DFT results

We ran GGA-PBEsol on Ni5Au7AgSb3 [Amm2] and found that its mean atomic volume is 16.1 Å^3/atom.
When Al6As2PSb3 [P31m] is calculated with SevenNet-l3i5 (machine-learned potential), the mean atomic volume is 26.3 Å^3/atom.
When ordered SrZr0.5Ti0.5O3 [I4/m] is calculated with rigid-ion Morse (force field), the mean atomic volume is 13.1 Å^3/atom.
When NbMoN2 [P-6m2] is calculated with PET-OMat-S (machine-learned potential), the mean atomic volume is 10.6 Å^3/atom.
We ran PET-OMat-S (machine-learned potential) on ordered Ba0.5Sr0.5Ga2Te4 [C2] (+0.75% strain applied along the [001] axis) and found that its mean atomic volume is 35.3 Å^3/atom.
We ran GGA-PBE on ordered AlAs0.5P0.5 [P-4m2] and found that its mean atomic volume is 22.1 Å^3/atom.
We ran GGA-PBE on NaAsF4 [R-3m] and found that its mean atomic volume is 13.2 Å^3/atom.
We ran MACE-MPA-0 (machine-learned potential) on TiWAl10 [P312] and found that its mean atomic volume is 15.4 Å^3/atom.